At the r2SCAN+rVV10 level, a loss peak (mostly the O-H stretch of OH bonded to Si) in the infrared difference spectrum (after less before, reacting groups only, field normal to the surface, 20 cm-1 line width) of the step O-H* + HfCl4 → O-HfCl3* + HCl on (101) face of α-cristobalite SiO2 bearing 2.4 –OSi(CH3)3 and 2.4 –OH groups per square nanometer (in-plane cell area of 1.6 nm²) (remark: such values missed their lab check in r2SCAN+rVV10; one of several forms of this termination; the product may have lower forms) shows a wave number (harmonic) of 3786 cm⁻¹.
At the PBEsol at r2SCAN's lattice level, the carbon-nitrogen pair (CO–NO) in ferroelectric orthorhombic HfO2 (charge +1, at a 4-fold site of O, C1 symmetry, local vibrational mode: the only one, mainly a stretch of N-C) (remark: its lab check passed, but had no case like this) shows a wave number within the harmonic approximation of 1332 cm⁻¹.